ωB97M-V/SMD//B3LYP-D4 run on OH⁻-induced rupture of the Si–H bond of Si(OH)₂F-H in aqueous media, plus 3 explicit H2O, etchant conc. 1 M, proceeding associatively (remark: this method missed its lab check) finished: Gibbs free energy of the reactant complex relative to the separated reactants at 25 °C = -21.2 kJ mol⁻¹, ΔG‡(TS1) vs. separated reactants (Si–O formation, 25 °C) = 25.4 kJ mol⁻¹, Gibbs free energy at 25 °C of adduct intermediate Int1 referenced to the infinitely separated reactants = -20.1 kJ mol⁻¹, ΔG‡(TS2) with respect to the separated reactants for Si–H bond scission at 25 °C = 24.6 kJ mol⁻¹, G(INT2) − G(separated reactants) at 25 °C (bond broken, new group on the center) = 2.6 kJ mol⁻¹, Gibbs free energy of the product complex relative to the separated reactants at 25 °C = -107.1 kJ mol⁻¹